DFT results

crystal, system, method, remark, result
amorphous SiO2 surface with an OH density of 4.1 nm⁻², "reaction [C4H12NSi]* + Ru(chd)(CO)3 → [C4H12NSi]Ru(chd)(CO)2* + CO (Ru(chd)(CO)3 = tricarbonyl(1,3-cyclohexadiene)ruthenium) at a full inhibitor layer of bis(dimethylamino)dimethylsilane (bound by SiMe2(NMe2)2 + H* → SiC4H12N* + C2H7N; 2.1 per nm²), less one molecule per cell,, 1.45 nm² slab cell, gas phase at 10 Pa", transition-state theory on ωB97M-V//r²SCAN+rVV10, not checked against measurements; an unconfirmed saddle; one patch of a glass that a learned potential made; the reference layer relaxed to a lower form; the slab has a lower form; with estimated vibrations, "log10 of net reaction events per site per second at 150 °C, disregarding competing reactions -13.8; log10 of net reaction events per site per second at 250 °C, disregarding competing reactions -11.1; log10 of net reaction events per site per second at 350 °C, disregarding competing reactions -9.2"
clean (0001) surface of cobalt, "reaction MoO2Br2 → MoOBr2* + O*, 0.84 nm² slab cell, gas phase at 10 Pa", transition-state theory on rev-vdW-DF2//r²SCAN+rVV10, "this method missed its lab check on sticking probabilities; from a constrained structure, not a true saddle; the adsorbed molecule has a nearly broken bond; the product can fall back, so it assumes a further step that takes 1 s; with estimated vibrations", "log10 of net reaction events per site per second at 150 °C, disregarding competing reactions -6.4; log10 of net reaction events per site per second at 250 °C, disregarding competing reactions -5.2; log10 of net reaction events per site per second at 350 °C, disregarding competing reactions -4.4; log10 of net reaction events per site per second at 450 °C, disregarding competing reactions -3.9"
amorphous Al2O3 surface with an OH density of 7.2 nm⁻², "reaction O-H* + HfCl4 → O-HfCl3* + HCl, 1.11 nm² slab cell, gas phase at 10 Pa", transition-state theory on ωB97M-V//r²SCAN+rVV10, r2SCAN+rVV10 missed its lab check on sticking probabilities; includes a surface proton's move; one patch of a glass that a learned potential made; other bonds change too; the saddle may be that of another motion; the slab has a lower form, "log10 of net reaction events per site per second at 150 °C, disregarding competing reactions 3.6; log10 of net reaction events per site per second at 250 °C, disregarding competing reactions 4.1; log10 of net reaction events per site per second at 350 °C, disregarding competing reactions 4.1; log10 of net reaction events per site per second at 450 °C, disregarding competing reactions 4.0"
clean (0001) surface of ruthenium, "reaction Ru(tmm)(CO)3 → C7H5O3Ru* + H* (by C-H scission; Ru(tmm)(CO)3 = tricarbonyl(trimethylenemethane)ruthenium) at a full inhibitor layer of butylphosphonic acid (bound by BuPO3H2 → PC4H10O3* + ½ H2; 5.7 per nm²), 1.57 nm² slab cell, gas phase at 10 Pa", transition-state theory on r²SCAN+rVV10, "not checked against measurements; a surface atom is drawn up, over an unknown barrier; from a constrained structure, not a true saddle; its electronic state is in doubt; the final products' energy is unknown; the reference layer relaxed to a lower form; with estimated vibrations", "log10 of net reaction events per site per second at 150 °C, disregarding competing reactions -94.5; log10 of net reaction events per site per second at 250 °C, disregarding competing reactions -76.7; log10 of net reaction events per site per second at 350 °C, disregarding competing reactions -64.5"
a-Si3N4 surface bearing 4.3 NH2 groups and 4.3 NH groups per nm², "reaction N-H* + AlEt3 → N-AlEt2* + C2H6 (AlEt3 = triethylaluminium), 1.16 nm² slab cell, gas phase at 10 Pa", transition-state theory on optB88-vdW//r²SCAN+rVV10, r2SCAN+rVV10 missed its lab check on sticking probabilities; its edge-sharing tetrahedra may be unusually reactive; one patch of a glass that a learned potential made; the slab has a lower form, "log10 of net reaction events per site per second at 150 °C, disregarding competing reactions 1.3; log10 of net reaction events per site per second at 250 °C, disregarding competing reactions 3.3; log10 of net reaction events per site per second at 350 °C, disregarding competing reactions 3.7; log10 of net reaction events per site per second at 450 °C, disregarding competing reactions 2.9"
clean (110) surface of tungsten, "reaction Hf(NEtMe)4 → C12H31HfN4* + H* (by C-H scission; Hf(NEtMe)4 = tetrakis(ethylmethylamido)hafnium) at a full inhibitor layer of pyridine (bound by pyridine → C5H4N* + ½ H2; 4.7 per nm²), less one molecule per cell,, 1.48 nm² slab cell, gas phase at 10 Pa", transition-state theory on optB88-vdW//r²SCAN+rVV10, "not checked against measurements; assumes that the H is carried off; the inhibitors move aside, over an unknown barrier; with estimated vibrations", "log10 of net reaction events per site per second at 150 °C, disregarding competing reactions -12.0; log10 of net reaction events per site per second at 250 °C, disregarding competing reactions -11.1; log10 of net reaction events per site per second at 350 °C, disregarding competing reactions -10.4"
amorphous HfO2 surface with an OH density of 6.7 nm⁻², "reaction MoCl5 → MoCl4* + Cl* at a full inhibitor layer of butylphosphonic acid (bound by BuPO3H2 + OH* → PC4H10O3* + H2O; 3.3 per nm²), 1.19 nm² slab cell, gas phase at 10 Pa", transition-state theory on r²SCAN+rVV10, "not checked against measurements; an unconfirmed saddle; one patch of a glass that a learned potential made; the product can fall back, so it assumes a further step that takes 1 s; with estimated vibrations", "log10 of net reaction events per site per second at 250 °C, disregarding competing reactions -11.6; log10 of net reaction events per site per second at 400 °C, disregarding competing reactions -12.1; log10 of net reaction events per site per second at 550 °C, disregarding competing reactions -12.4"
bare TiN(100), "reaction Hf(NMe2)4 → C8H23HfN4* + H* (by C-H scission, on the surface's metal atoms; Hf(NMe2)4 = tetrakis(dimethylamido)hafnium) at a full inhibitor layer of aniline (bound by aniline → C6H6N* + ½ H2; 4.5 per nm²), 1.78 nm² cell, gas at 10 Pa", transition-state theory on r²SCAN+rVV10, "not checked against measurements; from a constrained structure, not a true saddle; its electronic state is in doubt; the final products' energy is unknown; with estimated vibrations", "log10 of net reaction events per site per second at 150 °C, disregarding competing reactions -40.0; log10 of net reaction events per site per second at 250 °C, disregarding competing reactions -33.8; log10 of net reaction events per site per second at 350 °C, disregarding competing reactions -29.5"
hydroxylated m-ZrO2(-111) with 4.5 bridging OH/nm², "reaction O-H* + HfCp(NMe2)3 → O-Hf(C5H5)(NMe2)2* + HNMe2 (HfCp(NMe2)3 = (cyclopentadienyl)tris(dimethylamido)hafnium), 1.33 nm² slab cell, gas phase at 10 Pa", transition-state theory on optB88-vdW//r²SCAN+rVV10, "r2SCAN+rVV10 missed its lab check on sticking probabilities; a lower, reacted state exists; includes a rearrangement of the surface", "log10 of net reaction events per site per second at 150 °C, disregarding competing reactions 4.1; log10 of net reaction events per site per second at 250 °C, disregarding competing reactions 4.0; log10 of net reaction events per site per second at 350 °C, disregarding competing reactions 3.3; log10 of net reaction events per site per second at 450 °C, disregarding competing reactions 2.2"
clean (111) surface of copper, "reaction [C4H4N]* + Hf(NMe2)4 → NMe2* + [C4H4N]Hf(NMe2)3* (Hf(NMe2)4 = tetrakis(dimethylamido)hafnium) at a full inhibitor layer of pyrrole (bound by pyrrole → C4H4N* + ½ H2; 4.0 per nm²), 1.48 nm² slab cell, gas phase at 10 Pa", transition-state theory on r²SCAN+rVV10, "not checked against measurements; a product has no bond to the surface, and might desorb; the product can fall back, so it assumes a further step that takes 1 s; with estimated vibrations", "log10 of net reaction events per site per second at 150 °C, disregarding competing reactions -18.3; log10 of net reaction events per site per second at 250 °C, disregarding competing reactions -16.8; log10 of net reaction events per site per second at 350 °C, disregarding competing reactions -17.0"
clean (111) surface of platinum, "reaction RuO4 → RuO3* + O*, 1.07 nm² slab cell, gas phase at 10 Pa", transition-state theory on optB88-vdW//r²SCAN+rVV10, "r2SCAN+rVV10 missed its lab check on sticking probabilities; a structure isn't fully relaxed; its electronic state is in doubt; the product can fall back, so it assumes a further step that takes 1 s", "log10 of net reaction events per site per second at 150 °C, disregarding competing reactions -2.7; log10 of net reaction events per site per second at 250 °C, disregarding competing reactions -2.2; log10 of net reaction events per site per second at 350 °C, disregarding competing reactions -2.0; log10 of net reaction events per site per second at 450 °C, disregarding competing reactions -2.1"
bare C54-TiSi2(001), "reaction C4H10O3P* → C4H10O2P* + O* at a full inhibitor layer of butylphosphonic acid (bound by BuPO3H2 → PC4H10O3* + H*; 3.8 per nm²), 1.57 nm² cell", transition-state theory on optB88-vdW//r²SCAN+rVV10, "r2SCAN+rVV10 missed its lab check on layers' densities and losses; a higher saddle may lie on the way; faster ways of decomposing weren't searched; the product can fall back, so it assumes a further step that takes 1 s; the products may lie far above their lowest places; the slab has a lower form", "log10 of net reaction events per site per second at 150 °C, disregarding competing reactions -5.4; log10 of net reaction events per site per second at 250 °C, disregarding competing reactions -2.8; log10 of net reaction events per site per second at 350 °C, disregarding competing reactions -2.3; log10 of net reaction events per site per second at 450 °C, disregarding competing reactions -2.0"
bare Mo(110), "reaction MoOCl4 → MoOCl3* + Cl* at a full inhibitor layer of butylphosphonic acid (bound by BuPO3H2 → PC4H10O3* + ½ H2; 5.9 per nm²), less one molecule per cell,, 1.54 nm² cell, gas at 10 Pa", transition-state theory on r²SCAN+rVV10, "not checked against measurements; a product has no bond to the surface, and might desorb; each molecule is taken to wait as the bound ion; from a constrained structure, not a true saddle; the adsorbed precursor is ionized, so this holds only at about one per cell; the inhibitors move aside, over an unknown barrier; the product can fall back, so it assumes a further step that takes 1 s; the reference layer relaxed to a lower form; the top may be a constrained point on the way into the layer; with estimated vibrations", "log10 of net reaction events per site per second at 250 °C, disregarding competing reactions -3.9; log10 of net reaction events per site per second at 400 °C, disregarding competing reactions -2.5; log10 of net reaction events per site per second at 550 °C, disregarding competing reactions -2.2"
"bare cubic TaN(100), distorted", "reaction H2 → H* + H* (on the surface's metal atoms), 1.54 nm² slab cell, gas phase at 10 Pa", transition-state theory on optB88-vdW//r²SCAN+rVV10, r2SCAN+rVV10 missed its lab check on barriers; a structure isn't fully relaxed; assumes that the H is carried off; its electronic state is in doubt; the ideal slab's distortion is peculiar to this cell, "log10 of net reaction events per site per second at 150 °C, disregarding competing reactions -0.8; log10 of net reaction events per site per second at 250 °C, disregarding competing reactions -0.1; log10 of net reaction events per site per second at 350 °C, disregarding competing reactions 0.4; log10 of net reaction events per site per second at 450 °C, disregarding competing reactions 0.7"
"Cu2O(100) with a bridging OH density of 5.6 nm⁻², as a model of the native oxide on Cu", "reaction O-H* + HfCp(OMe)3 → O-Hf(C5H5)(OMe)2* + MeOH (HfCp(OMe)3 = (cyclopentadienyl)trimethoxohafnium), 1.43 nm² slab cell, gas phase at 10 Pa", transition-state theory on rev-vdW-DF2//r²SCAN+rVV10, this method missed its lab check on sticking probabilities, "log10 of net reaction events per site per second at 150 °C, disregarding competing reactions 4.1; log10 of net reaction events per site per second at 250 °C, disregarding competing reactions 3.2; log10 of net reaction events per site per second at 350 °C, disregarding competing reactions 2.0; log10 of net reaction events per site per second at 450 °C, disregarding competing reactions 1.2"